DFT results

Formula & Case & Method & Remark & Quadrupole coupling C_Q of ¹⁷O [MHz] \\
\hline
low-density a-InGaZnO$_{4}$ (ρ = 5.53 g/cm³) & O atom (bonded to 1 In, 1 Ga and 1 Zn; 3.01 Å from the defect) at an O vacancy holding two H (charge 0; as two H on metals; the missing O was bonded to 1 In and 2 Ga; nearest metals Ga at 1.6 Å, In at 2.2 Å, Ga at 2.5 Å, Zn at 2.9 Å and Ga at 3.6 Å) & LAK on r²SCAN geometries & such values missed their lab check; a learned potential made the glass & 4.52 \\